P at the Σ5 (310)[001] symmetric tilt grain boundary in fcc Cu, substituting for Cu, 1.24 solute atoms per nm² / r²SCAN + Landauer transport (remark: this method missed its lab check on pure metals' clean boundaries; may not be converged) / specific resistance added to the clean boundary's 0.096 fΩ m² / specific resistance 0.249 fΩ m² / mean electron reflection probability 22.2 % / Landauer conductance per area 0.8912 ×10¹⁵ S/m²
clean Ru(0001), C atom (bonded to H, 2 C and Ru, and to Ru of the surface; one of 2 alike) of intact adsorbed Ru(EtCp)2, coverage 0.99 per nm² / r²SCAN on r²SCAN+rVV10 geometries (remark: at best metastable, as a reacted form is lower) / Bader charge of C (ground state) -0.23 e / Bader charge of C (with the core hole, counting its charge) -1.23 e / adsorbate's gain of Bader electrons with the core hole (which overstates the charge transfer) 0.68
Cl substituting for Ru at the Σ5 (210)[001] symmetric tilt grain boundary in CsCl-type RuAl, 0.84 solute atoms per nm² / RPBE (remark: not checked against measurements) / segregation energy from the same sort of site in bulk RuAl (negative if bound) (most stable site) -1.21 eV
a-In–Ga–Zn–O with cation ratio In:Ga:Zn = 2:3:1, In atom (bonded to 6 O; 3.54 Å from the defect) at an O vacancy (charge 0; the missing O was bonded to 2 In, 1 Ga and 1 Zn; nearest metals Ga at 1.6 Å, In at 1.7 Å, Zn at 2.1 Å, In at 2.5 Å and In at 3.5 Å) / r2SCAN meta-GGA (remark: not checked against measurements; a learned potential made the glass; with the core hole its sign may differ) / initial-state In 1s binding-energy shift (relative to its element's mean in the defect-free film) -0.38 eV / initial-state In 1s binding-energy shift (relative to the same atom without the defect) 0.01 eV
a-InGaO (In:Ga = 1:2), O atom (bonded to 2 In and 2 Ga at 1.96 to 2.26 Å), defect-free, quenched sample 1 / r²SCAN with semicore states (remark: such values missed their lab check; a learned potential made the glass) / quadrupole coupling C_Q of ¹⁷O 1.19 MHz
reduced-density amorphous InGaZnO4 (ρ = 5.53 g cm⁻³), Zn atom (with a share of the trapped electrons; neighbours O at 1.91 and 2.03 Å; nearest metal Ga at 2.50 Å; 1.75 Å from the defect) at an O vacancy (charge 0; the missing O was bonded to 1 Ga and 3 Zn; nearest metals Zn at 1.7 Å, Ga at 1.8 Å, Zn at 2.2 Å, Zn at 3.3 Å and Zn at 3.5 Å) / HSE06 ΔSCF on r²SCAN geometries (remark: not checked against measurements; a learned potential made the glass) / core-level Zn 2p binding-energy shift (relative to its element's mean in the defect-free film) 0.05 eV
hydrogenated amorphous silicon carbide (SiC:H) with 42% H (modelled as Si40C44H60), one HF molecule, at one cell's bottleneck, centred 1.68 Å from the nearest atom of the undisturbed glass, closest contact H to H 1.30 Å, at the transition state / r²SCAN+rVV10 (remark: the glass is a bond-switching model) / harmonic wavenumber of the guest with the glass held still (highest mode) 3410 cm-1 / harmonic wavenumber of the guest with the glass held still (2nd highest mode) 560 cm-1 / harmonic wavenumber of the guest with the glass held still (3rd highest mode) 500 cm-1 / harmonic wavenumber of the guest with the glass held still (4th highest mode) 250 cm-1 / harmonic wavenumber of the guest with the glass held still (5th highest mode) 220 cm-1
single gas-phase pair of neutral Ba and Pt atoms, lowest electronic state found, relative to the separate atoms / scalar-relativistic PBE0 (remark: not checked against measurements; lacks spin-orbit coupling, which matters here) / interaction energy (1.2 Å apart) 131.6 eV / interaction energy (1.3 Å apart) 82.08 eV / interaction energy (1.4 Å apart) 50.68 eV / interaction energy (1.5 Å apart) 30.51 eV / interaction energy (1.6 Å apart) 17.47 eV / interaction energy (1.8 Å apart) 3.631 eV
Al (Fm-3m), Mo_Al-N_i pair, 108-site supercell / PBEsol on rescaled r²SCAN geometries (remark: not checked against measurements; takes r2SCAN's k-mesh correction, which is too large for this functional; the interaction reaches far, so further shells and periodic images may matter; may not be converged with the k-mesh; only an order of magnitude, with no vibrational entropy) / log10 of the equilibrium pairing constant (the pairs' concentration over the product of the lone atoms', all per host atom, in dilute solution at 100 °C) 3.1 / log10 of the equilibrium pairing constant (the pairs' concentration over the product of the lone atoms', all per host atom, in dilute solution at 400 °C) 2.2
amorphous HfO2 surface bearing 6.7 OH groups per nm², reaction ZrCp(NMe2)3 → Zr(C5H5)(NMe2)2* + NMe2* (ZrCp(NMe2)3 = (cyclopentadienyl)tris(dimethylamido)zirconium), 1.19 nm² cell / ωB97M-V//r²SCAN+rVV10 (remark: r2SCAN+rVV10 missed its lab check on barriers; a lower path may exist; one patch of a glass that a learned potential made; the saddle may be that of another motion) / transition-state energy (relative to the separated reactants) -0.30 eV
amorphous Al2O3 with 7.2 F per nm², reaction Al* + 3 F* + 2 HCl(g) → Al vacancy + AlFCl2(g) + 2 HF(g) at a top Al atom (originally bonded to 2 O and 2 F), 1.11 nm² cell / r²SCAN+rVV10 (remark: this method missed its lab check on which materials etch; one patch of a glass that a learned potential made; the surface is metastable, as it has a lower form) / overall reaction energy per atom removed 3.76 eV
bare NiSi(010), in the setting Pnma, whose b is the shortest axis, surface Si atom (bonded to 4 Ni and Si; level with the surface's top heavy atom; one of 4 alike) / r²SCAN on r²SCAN+rVV10 geometries (remark: the thin slab distorts; the surface is metastable, as it has a lower form) / Bader charge of Si (ground state) 0.31 e / Bader charge of Si (with the core hole, counting its charge) -0.45 e
methylated amorphous SiO2 (a model of SiOCH), with 2.8 Si-CH3 and 1.4 OH per nm², carrying the product of O-H* + Ru(cymene)(chd) → O-Ru(cymene)(chd·H)*, H2 adsorbed, 1.45 nm² cell, gas at 10 Pa / transition-state theory on r²SCAN+rVV10 (remark: not checked against measurements; one patch of a glass that a learned potential made; the slab may have a lower form) / log10 of the equilibrium fractional coverage by the intact molecule, ignoring reactions (250 °C) -7.8
Mo(110), with half a layer of O in threefold hollows (2×1), reaction Ru(dmbd)(CO)3 → Ru(dmbd)(CO)2* + CO* (Ru(dmbd)(CO)3 = tricarbonyl(2,3-dimethylbutadiene)ruthenium), 1.12 nm² cell, gas at 10 Pa / transition-state theory on optB88-vdW//r²SCAN+rVV10 (remark: r2SCAN+rVV10 missed its lab check on sticking probabilities; includes a rearrangement of the surface) / Arrhenius activation energy of the reaction from the adsorbed state (250 °C) 0.23 eV / log10 of the rate constant of the reaction from the adsorbed state in s⁻¹ (250 °C) 11.0 / log10 of the forward rate per site in s⁻¹, ignoring the reverse reaction (250 °C) 4.1
thermal ALD of Al3Ti on Al-terminated Al3Ti(110) from Ti(CH3CH(CH3)O)4, then Al(CH3)3, doses: 10 Pa for 2 s then 100 Pa for 10 s, with 5 s purges / a mean-field microkinetic model on r²SCAN+rVV10//rev-vdW-DF2 (worse than guessing on published processes) (remark: this model missed its lab check; the model has no sink for the precursor's carbon, so any that stays limits growth; saturation is unsure, as dense layers rebuild the surface; no growth of Al3Ti, with solid C favoured; that may be false, as this functional puts deposition too far uphill; the co-reactant alone keeps depositing its own metal) / net Al growth per cycle (300 °C) 0.80 atoms/nm² / net Ti growth per cycle (300 °C) 0.00 atoms/nm²
amorphous Si3N4 functionalized with NH2 (4.3/nm²) and NH (4.3/nm²), etch step (*N)2(*NH)Si(NH2) + HF(g) + HF(g) → (*N)2SiF(NH2)···*NH2 + HF(g) (HF adding across the Si-N back bond (to *NH), with a second HF as the proton's relay), at the Si that starts bonded to N at 1.71, N at 1.71, N at 1.81 and N at 1.85 Å, 1.16 nm² cell / HSE06-D3(BJ)//r²SCAN+rVV10 (remark: one patch of a glass that a learned potential made; one site of one small amorphous model; the saddle covers only a later part of the step; the surface is metastable, as it has a lower form) / computed gap of the thin slab with its surface states (at the transition state) 4.79 eV
gas-phase dissociation Mg(OH)(OEt)⁻ → Mg(OH)⁻ + OEt / ωB97M-V//ωB97X-D3(BJ) (remark: not checked against measurements; a structure keeps a stray imaginary mode) / dissociation energy at 0 K 3.07 eV
formation of rearranged FeI2(CO)3⁺ from FeI2(CO)4 by electron impact in the gas phase (other products: CO + 2e⁻) / ωB97M-V//ωB97X-D3(BJ) (remark: not checked against measurements; a ground state's spin is unsure; spin-contaminated; lacks the spin-orbit correction) / thermochemical threshold energy at 0 K 9.70 eV
ferroelectric Pca2_1 Hf0.5Zr0.5O2(001) film sandwiched between W(110) electrodes under short-circuit conditions, 8 cation planes thick, ordered alloy, bcc W strained to fit the film, abrupt single-domain model, polarization counted from cubic fluorite, with 1/2 O removed for each outermost cation at its top interface, at the bottom electrode / spin-polarized r²SCAN+rVV10 on geometries relaxed without spin (remark: the same calculation in r2SCAN+rVV10 missed its lab check; includes any change in the interface's bonding) / change in the electron barrier on polarization switching (pointing away from the electrode minus toward it) -0.40 eV
bare CoSi2(111), ending in a Si-Co-Si trilayer, C atom (in C2H5; bonded to 2 H and C, and to Si of the surface) of reacted ZnEt2 (split into C2H5Zn (on Co and Si) and C2H5 (on Si)), coverage 0.91 per nm² / r²SCAN ΔSCF on r²SCAN+rVV10 geometries (remark: not checked against measurements; other products may be lower) / core-level C 1s binding-energy shift (relative to C bonded to 2 H, C and Zn in gaseous ZnEt2, after adding the adsorbate-free surface's work function) -0.91 eV / initial-state part of the C 1s shift (relative to C bonded to 2 H, C and Zn in gaseous ZnEt2, after adding the adsorbate-free surface's work function) 1.40 eV / final-state (screening) part of the C 1s shift (relative to C bonded to 2 H, C and Zn in gaseous ZnEt2, after adding the adsorbate-free surface's work function) -2.31 eV
interstitial O near the interface of orthorhombic HfO2(100) on amorphous SiO2, 6.2 Å into the amorphous SiO2 from interface 2, bonded to 2 Si at charge 0, bonded to 2 Si at charge -2, Fermi level at the VBM of orthorhombic HfO2, against O2 molecules / r2SCAN meta-GGA (remark: one site in one model; the defect moves or rebonds away from this site; its depth differs with its charge; not checked against measurements) / formation energy (charge -1) 3.99 eV
gas-phase reaction V(O)Et3 → V(O)Et2 + Et / a collision-limit estimate on PBE0-D3(BJ) (remark: not checked against measurements) / log10 of an upper bound on the high-pressure rate constant in s⁻¹ (200 °C) -1.9 / log10 of an upper bound on the high-pressure rate constant in s⁻¹ (300 °C) 1.7 / log10 of an upper bound on the high-pressure rate constant in s⁻¹ (400 °C) 4.2
Si2H6 on F/Ir(111) at an F precoverage of 13.6 atoms/nm², 1.03 nm² cell / optB88-vdW//rev-vdW-DF2 (remark: the same calculation in rev-vdW-DF2 missed its lab check on clean surfaces; an adsorbed state may be short-lived; it may split as it lands) / adsorption energy (negative if bound) -2.70 eV
Ca3Au (Pnma), r2SCAN structure, axes c < a < b / r²SCAN + Boltzmann transport with a constant mean free path (remark: not checked against measurements) / transverse orbital magnetoresistance Δρ/ρ (averaged over three axes, with field times mean free path at 100 T nm) 5.8 % / transverse orbital magnetoresistance Δρ/ρ (averaged over three axes, with field times mean free path at 1000 T nm) 120 % / longitudinal orbital magnetoresistance Δρ/ρ (averaged over three axes, with field times mean free path at 100 T nm) 3.3 % / longitudinal orbital magnetoresistance Δρ/ρ (averaged over three axes, with field times mean free path at 1000 T nm) 40 %
anatase TiO2 (I41/amd), P atom occupying a Ti lattice site (P_{Ti}), with the pure elements as reservoirs / rev-vdW-DF2 with HSE06 band edges (remark: not checked against measurements) / formation energy with Fermi level in mid gap 3.39 eV / most stable charge with Fermi level in mid gap 1 e
gaseous P(NCO)3, name: tris(isocyanato)phosphine / ωB97M-V//ωB97X-D3(BJ) (remark: not checked against measurements) / vertical ionization energy 9.80 eV / adiabatic ionization energy 9.08 eV / adiabatic electron affinity 0.74 eV / anion vertical detachment energy 3.34 eV
the aqueous equilibrium [Co(NH3)(H2O)5]²⁺ + NH3 ⇌ [Co(NH3)2(H2O)4]²⁺ + H2O / ωB97M-V/C-PCM//B3LYP-D4 with no outer waters (remark: the same calculation in ωB97M-V/SMD missed its lab check) / log10 of the binding constant at 25 °C 3.8
gas-phase dissociative electron attachment e⁻ + InEt2Cl → InEt2 + Cl⁻ / B2GP-PLYP-D3(BJ)//ωB97X-D3(BJ) (remark: not checked against measurements) / thermochemical threshold energy at 0 K 0.81 eV
gaseous SiMe3(OSiH3) / PBE0-D3(BJ) / Si-C distance (centre to ligand) 1.861 Å / Si-O distance (centre to ligand) 1.653 Å / intrinsic atomic orbital charge on the central Si 1.40 e / Bader charge on the central Si 2.97 e
HfCp2Cl2 adsorbed on W(110), with half a layer of O in threefold hollows (2×1), coverage 0.88 per nm², intact / vdW-DF2 (remark: not checked against measurements) / adsorption energy (negative if bound) -0.82 eV
(001) facet of CuCl2, reaction Cu* + 2 Cl* + 2 Hdmae(g) → Cu vacancy + Cu(dmae)2(g) + 2 HCl(g) (dmae = 2-dimethylaminoethoxide) at a top Cu atom (originally bonded to 4 Cl), 1.67 nm² cell / rev-vdW-DF2//r²SCAN+rVV10 (remark: r2SCAN+rVV10 missed its lab check on which materials etch; a lower magnetic state may exist; its electronic state is in doubt) / overall reaction energy per atom removed 2.94 eV
zincblende GaAs, Si atom occupying a Ga lattice site (Si_{Ga}), charge +1, Td symmetry, local vibrational mode: the only one, 3-fold degenerate / PBEsol at r²SCAN's lattice / harmonic wavenumber (64-site cell, one k-point) 369 cm-1